DFT results

When the F impurity in the coherent twin boundary (Σ3 [1$\bar{1}$0](111) symmetric tilt) of FCC Cu (substituted for Cu, areal solute concentration 1.51 atoms/nm²) is calculated with PBEsol + Landauer transport (remark: the same calculation in r2SCAN missed its lab check on pure metals' clean boundaries; the solute hardly binds there; the solute's site lies off the boundary plane; may not be converged), the specific resistance added to the clean boundary's is 0.153 fΩ m², the specific resistance is 0.179 fΩ m², the mean electron reflection probability is 16.7 % and the Landauer conductance per area is 0.9286 ×10¹⁵ S/m².
When the gas-phase reaction HfCp2Cl2 + SiH3NHSiH3 → Hf(N(SiH3)2)CpCl2 + CpH (second reactant: a molecular model of an imide bridge; surface modeled: silicon nitride) is calculated with ωB97X-D3(BJ), the Hf-C distance (reacting bond in the first reactant) is 2.48 Å, the Hf-C Mayer bond order (reacting bond in the first reactant) is 1.80, the Hirshfeld charge on the Hf in the first reactant is 0.51 e, the H-N distance (reacting bond in the second reactant) is 1.01 Å and the H-N Mayer bond order (reacting bond in the second reactant) is 0.91.
When gaseous Mo(PF3)2 (name: bis(trifluorophosphine)molybdenum) is calculated with PBE0-D3(BJ)//ωB97X-D3(BJ) (remark: not checked against measurements; a ground state's spin is unsure), the vertical ionization energy is 7.62 eV, the adiabatic ionization energy is 6.74 eV, the vertical electron affinity is 1.34 eV and the adiabatic electron affinity is 1.78 eV.
When the aqueous cleavage of the Ge-Si bond of Ge(GeH3)(SiH3)(OH)-SiH3 (a cluster model of SiGe) by water (3 further explicit waters, in pure water, direct path with no adduct) is calculated with ωB97M-V/SMD//B3LYP-D4 (remark: this method missed its lab check), the electronic energy of the reactant complex relative to the separated reactants is -33.8 kJ/mol, the electronic energy of the transition state relative to the separated reactants (Ge-O forms, Ge-Si breaks and H transfer) is 122.7 kJ/mol and the electronic energy of the product complex relative to the separated reactants is -37.8 kJ/mol.
When the reaction Ru(chd)* → Ru* + chd* on Ru/Si-terminated CsCl-type RuSi(110) (chd: 1,3-cyclohexadiene) is calculated with harmonic transition-state theory on optB88-vdW//rev-vdW-DF2 (remark: the same calculation in rev-vdW-DF2 missed its lab check on barriers; only an estimate, as no saddle converged), the log10 of the forward rate constant in s⁻¹ (200 °C) is -7.7, the log10 of the forward rate constant in s⁻¹ (300 °C) is -4.2, the log10 of the forward rate constant in s⁻¹ (400 °C) is -1.7 and the log10 of the backward rate constant in s⁻¹ (300 °C, per site at unit coverages) is 6.0.
When the reaction GaCH3(g) → GaCH3* (adsorption of a growth species) on clean Ge(001)-(2×1) surface (2.56 nm² supercell) is calculated with r2SCAN+rVV10 (remark: not checked against measurements), the adsorption energy (negative if bound) is -2.26 eV.
When an In atom (bonded to 5 O at 2.07 to 2.24 Å) in amorphous In-Ga-Zn oxide (In:Ga:Zn = 10:1:1) (defect-free, quenched sample 1) is calculated with LAK on r2SCAN geometries (remark: such values missed their lab check, which had only other elements; a learned potential made the glass), the quadrupole coupling C_Q of ¹¹⁵In is 114 MHz.
We ran PBEsol on r2SCAN geometries on slip by 1/2[1-10] on (111) in BN (F$\bar{4}$3m, cubic) (shuffle set, normal strain of −3% (negative = compressive), energies as enthalpies at that constant normal stress) (remark: not checked against measurements) and found that its unstable stacking fault energy (also relaxed sideways) is 7170 mJ/m².
We ran scalar-relativistic r2SCAN on an isolated pair of neutral Cu and Rh atoms (lowest electronic state found, relative to the separate atoms) (remark: not checked against measurements) and found that its interaction energy (1.3 Å apart) is 28.78 eV, its interaction energy (1.4 Å apart) is 17.18 eV, its interaction energy (1.5 Å apart) is 9.935 eV, its interaction energy (1.6 Å apart) is 5.397 eV, its interaction energy (1.8 Å apart) is 0.334 eV and its interaction energy (2 Å apart) is -1.643 eV.
When the reaction AsH3 → AsH2* + H* (with the H going to the surface's O, opening one of the surface's Si-O bonds) on dried amorphous SiO$_2$ with 1.4 × 10¹⁴ free OH/cm² and strained, exposed surface Si (surface cell area 1.45 nm²) is calculated with optB88-vdW//r2SCAN+rVV10 (remark: r2SCAN+rVV10 missed its lab check on barriers; one patch of a glass that a learned potential made; the slab has a lower form), the activation barrier (from the adsorbed state) is 1.02 eV and the transition-state energy (relative to the separated reactants) is 0.61 eV.
When the reaction CH3N(CH3)CH2CH* → N(CH3)2* + CH2CH* on Si-terminated CoSi2(111) is calculated with rev-vdW-DF2 (remark: not checked against measurements), the reaction energy (each species adsorbed separately) is 0.10 eV.
We ran r²SCAN on the (S$_{\mathrm{Si}}$ + N$_{\mathrm{Si}}$) complex in Si-I (q = +1, C3v) and found that its mean distance from N to 3 Si neighbours (for the defect's N, 64-site cell, one k-point) is 1.841 Å, its mean distance from S to 3 Si neighbours (for the defect's S, 64-site cell, one k-point) is 2.313 Å and its net spin moment is 0 μB.
We ran RPBE on a near-interface Ga dangling bond backed by three N, SiO$_2$ on the polar faces of GaN (0.7 Å into the GaN from interface 1, the Ga face, (0001), of GaN against SiO2, total charge 0, reaction: Ga-H → bare Ga + H on a nearby anion) (remark: one path at one site in one model; not checked against measurements) and found that its forward barrier is 1.45 eV.
When Mg on Sc's site in ScAl7N8 (Cm) (an ordered alloy, in the growth that favours it most, with chemical potentials relative to the elements of -0.85 eV for Mg and -3.33 eV for Sc) is calculated with r2SCAN with HSE06 band edges + a polaron self-interaction correction (remark: the host itself is unstable; the chemical potentials are unsure; not checked against measurements), the formation energy with Fermi level at valence band top (charge 0) is 0.88 eV.
We ran ωB97X-D3(BJ) on gaseous CoFCl2⁺ (quartet, rearranged, cation of: dichlorofluorocobalt) and found that its Co-F distance is 1.702 Å and its shortest Co-Cl distance is 2.372 Å.
When an isolated neutral Cu–W atom pair (lowest-energy state found, separate α and β spatial orbitals) is calculated with scalar-relativistic MP2 (remark: unlike r2SCAN's), the net number of unpaired spins (0.9 Å apart) is 5.
When an O-O dimer formed by self-trapped holes (peroxide, defect charge +2) in a-Ga$_2$O$_3$ (on atoms within a few Å of an O site at the VBM, initial O–Ga bond lengths 1.78, 1.92 and 1.94 Å) is calculated with HSE06 (relaxed in HSE06) (remark: a learned potential made the glass; not checked against measurements, and a related check on crystals missed; one site in one model; a lower form of another sort isn't counted), the effective correlation energy U is -1.28 eV.
When an excess fluorine atom in a-WN (in one cell, at the highest saddle of the easiest endless path, with nearby atoms W 1.99, W 2.13, W 2.14, N 2.26, N 2.27 Å away, without zero-point energy) is calculated with RPBE on rescaled r2SCAN geometries (remark: not checked against measurements; a cell of the glass isn't fully settled; for H in metallic glasses such barriers are mostly above the measured ones; a learned potential made the glass), the activation energy of permeation (per atom, from F2 gas) is 0.29 eV and the activation energy of diffusion is 2.44 eV.
When the gas-phase ion-pair formation e⁻ + Ir(EtCp)(C2H4)2 → Ir(C2H4)2⁺ + EtCp⁻ + e⁻ is calculated with r2SCAN-D4//ωB97X-D3(BJ) (remark: not checked against measurements; a ground state's spin is unsure), the thermochemical threshold energy at 0 K is 9.48 eV.
When single Pt atom on S-deficient freestanding monolayer 1T-HfS$_2$, one S atom removed from the top surface is calculated with RPBE on r2SCAN+rVV10 geometries (remark: the same calculation in r2SCAN+rVV10 missed its lab check), the binding energy (at its deepest site, against the free atom, positive if bound) is 6.16 eV, the energy relative to the free atom (at the transition state for passing through) is -3.01 eV, the energy relative to an adatom on the pristine sheet (at its deepest site) is -2.57 eV and the energy relative to an adatom on the pristine sheet (at the transition state for passing through) is 0.58 eV.
We ran scalar-relativistic ωB97M-V on an isolated neutral Cu–La atom pair (lowest-energy state found, separate α and β spatial orbitals) (remark: unlike r2SCAN's) and found that its net number of unpaired spins (0.3 Å apart) is 2, its net number of unpaired spins (0.35 Å apart) is 2 and its net number of unpaired spins (0.4 Å apart) is 2.
When an O atom (bonded to 1 In and 3 Zn; 3.36 Å from the defect) at an O vacancy holding one H (charge -1; as H on metal; the missing O was bonded to 4 Zn; nearest metals Zn at 1.9 Å, Zn at 2.1 Å, Zn at 2.1 Å, Zn at 2.8 Å and Zn at 3.0 Å) in a-In–Ga–Zn–O with cation ratio In:Ga:Zn = 1:1:4 is calculated with r²SCAN (remark: not checked against measurements; a learned potential made the glass; it may ionize in a larger cell; metals trap two of the electrons, and in HSE06 such forms are almost never as stable as charge +1; without the cell's charged background, about 0.2 eV higher per unit of positive charge; with the core hole its sign may differ), the initial-state O 1s binding-energy shift (relative to its element's mean in the defect-free film) is -0.10 eV and the initial-state O 1s binding-energy shift (relative to the same atom without the defect) is -0.21 eV.
We ran scalar-relativistic Hartree-Fock on an isolated pair of neutral Li and W atoms (lowest electronic state found, spin-unrestricted) (remark: unlike r2SCAN's) and found that its net number of unpaired spins (0.4 Å apart) is 3, its net number of unpaired spins (1.4 Å apart) is 5 and its net number of unpaired spins (1.5 Å apart) is 5.
We ran r2SCAN with HSE06 band edges on Sb on Si's site in zinc-blende GeSi (F-43m) (with the pure elements as reservoirs) (remark: not checked against measurements) and found that its formation energy with Fermi level in mid gap is 0.71 eV and its most stable charge with Fermi level in mid gap is 1 e.
When anatase-phase TiO$_2$ with 1 Ti replaced by Zn and 2 O replaced by F in a cell of 8 formula units (minimum-energy configuration among those examined, no residual stress, sp. gr. P$\bar{4}$2m) is calculated with DD-PBE0 on r2SCAN+rVV10 geometries (remark: not checked against measurements), the calculated band gap is 3.60 eV.
When the reaction Ta((CH3)3CNH)N* → TaN* + (CH3)3CNH* on N-terminated ε-TaN(10-11) is calculated with optB88-vdW//rev-vdW-DF2 (remark: the same calculation in rev-vdW-DF2 missed its lab check; an earlier saddle may be higher), the activation barrier from the adsorbed reactant is 0.78 eV.
We ran LAK on F interstitial in a monoclinic ZrO$_2$(010) stack sandwiched between TiN(001) electrodes, with 5.5 more O atoms per nm² (interface 1, 2.1 Å from the electrode's surface plane, 9.2×10¹³ /cm²) (remark: one site in one model; includes a wider rearrangement of the stack; not checked against measurements) and found that its formation energy at the electrode's Fermi level (against F2 molecules) is -3.08 eV.
When gaseous AsMe2(NHMe) (name: dimethyl(methylamino)arsine) is calculated with ωB97M-V without VV10//ωB97X-D3(BJ) (remark: not checked against measurements), the mean static electronic polarizability is 12.0 Å³.
When Ti(NMe2)4 adsorbed on Ir(111), with a quarter layer of O in fcc hollows (2×2) (adsorbed as the whole molecule, 0.98 per square nanometre) is calculated with rev-vdW-DF2 (remark: partly dissociated, with a bond stretched by over 18%), the shortest bond from adsorbate Ti to surface O is 2.06 Å.
When the reaction of ZnCl$_2$ with SiH$_2$Cl$_2$ to form Zn(SiHCl$_2$)Cl and HCl in the gas phase is calculated with ωB97X-D3(BJ), the activation entropy at 298 K and 1 bar (from separated reactants, singlet path) is -127.5 J/(mol K) and the zero-point contribution to the activation enthalpy (from separated reactants, singlet path) is -7.9 kJ/mol.
We ran CCSD(T)//ωB97X-D3(BJ) on the gas-phase bond fission of VOF$_2$ yielding VOF + F (remark: not checked against measurements; some of this molecule's thresholds have a large triples correction) and found that its bond dissociation energy at 0 K is 5.83 eV.
When polar orthorhombic ZrO$_2$ (space group Pca2_1) with 6.25% of the cations replaced by In and 6.25% by Ta (stress-free, single Zr$_{28}$In$_2$Ta$_2$O$_{64}$ special quasirandom structure, collective polarization reversal through the nonpolar tetragonal intermediate) is calculated with HSE06 on r2SCAN+rVV10 geometries, the calculated band gap (at the transition state) is 5.46 eV.